Task: estimate the r²SCAN result for WLaSr₂O₆ [C2/m, No. 12].
Answer: density of states within about 0.2 eV of the Fermi energy 0.440 states/eV per atom

Q: What does HISS give for Sn₄AgAuPtCo [Cm, No. 8] (same cell size and shape as CoNiAuAgSn₄)?
A: The density of states within about 0.2 eV of the Fermi energy is 0.325 states/eV per atom.

Q: What does r²SCAN give for Pt₃Y₂Ca [P4/mmm, No. 123]?
A: The density of states within about 0.2 eV of the Fermi energy is 0.453 states/eV per atom.

Task: estimate the GGA-PBEsol result for AgPtIr₂W₄ [Pmm2, No. 25] (-0.5% (001) biaxial strain).
Answer: density of states within about 0.2 eV of the Fermi energy 0.528 states/eV per atom, E_strain 1.628 meV per atom and mean in-plane stress σ_∥ (positive = tensile) -3.338 GPa

Q: What does AM05 give for CoNi5In2 [I4/mmm]?
A: The density of states within about 0.2 eV of the Fermi energy is 1.125 states/eV per atom, the spin polarization around the Fermi energy is -67.89 % and the max. atomic spin moment m_s is 1.350 μ_B.

Q: What does optB88-vdW give for CoCu [P3m1]?
A: The density of states within about 0.2 eV of the Fermi energy is 0.662 states/eV per atom, the mean carrier speed at the Fermi energy is 3.982 10⁵ m/s, the spin polarization around the Fermi energy is -50.04 % and the max. atomic spin moment m_s is 1.519 μ_B.

Q: What does mBEEF give for ZrY₂O₃ [P3̄m1, No. 164]?
A: The density of states within about 0.2 eV of the Fermi energy is 0.368 states/eV per atom.

Task: estimate the GGA-PBEsol result for SnZnCu₂Se₃Te [Cm, No. 8].
Answer: density of states within about 0.2 eV of the Fermi energy 0.086 states/eV per atom

Q: What does r²SCAN give for GaNiCr₄C₂ [P6̄m2, No. 187]?
A: The density of states within about 0.2 eV of the Fermi energy is 0.956 states/eV per atom.

Q: What does r²SCAN give for NiPt₂Si₃ [R3m, No. 160] (-3% (112̄0) biaxial strain)?
A: The density of states within about 0.2 eV of the Fermi energy is 0.414 states/eV per atom, the E_strain is 15.18 meV per atom and the mean in-plane stress σ_∥ (positive = tensile) is -5.140 GPa.

Q: What does AM05+SOC give for Mn5Au [P-62m]?
A: The density of states within about 0.2 eV of the Fermi energy is 1.311 states/eV per atom, the max. atomic spin moment m_s is 3.525 μ_B and the maximum absolute local orbital moment is 0.056 μ_B.

Task: estimate the r²SCAN result for Al₃CoNb₂ [R3̄m, No. 166].
Answer: density of states within about 0.2 eV of the Fermi energy 0.773 states/eV per atom